DFT results

At the LDA level, MgNi2Si2 (I4/mmm, No. 139) shows a N(E) within ~0.2 eV of EF of 0.471 states/eV per atom.
According to BLYP, SrCa2Cd (P4mm, No. 99) has a N(E) within ~0.2 eV of EF of 0.923 states/eV per atom, a Drude plasma energy ħω_p averaged over directions of 3.473 eV, a bare in-plane plasma frequency ωp,ab of 3.488 eV, a c-axis unscreened plasma energy of 3.442 eV, a product of resistivity and electron mean free path, averaged over directions of 19.53 10⁻¹⁶ Ω m² and a ρλ figure of merit for basal-plane transport of 20.06 10⁻¹⁶ Ω m².
According to r²SCAN, Pd (R-3m, No. 166) has a N(E) within ~0.2 eV of EF of 2.214 states/eV per atom, a Drude plasma energy ħω_p averaged over directions of 6.066 eV, a bare in-plane plasma frequency ωp,ab of 6.564 eV, a c-axis unscreened plasma energy of 4.920 eV, a product of resistivity and electron mean free path, averaged over directions of 4.889 10⁻¹⁶ Ω m² and a ρλ figure of merit for basal-plane transport of 4.082 10⁻¹⁶ Ω m². Measurements on Pd (Fm-3m) find a plasma energy of 6.5 eV (crystalline, Drude range up to 0.16 eV, damping 0.16 eV, optical) and a plasma energy of 5.5 eV.
According to r²SCAN, Sc3Ru2Al (P4/mmm, No. 123) has a N(E) within ~0.2 eV of EF of 0.473 states/eV per atom.